Calculations on monoclinic AsBi3Ca2Mg4 (Cm) with MACE-MPA-0 (machine-learned potential) yield a volume of 29 Å3/atom.
With rev-vdW-DF2, we obtain for hexagonal ReS4W (P-6m2) (at 2 gigapascals) a volume of 17 Å3/atom.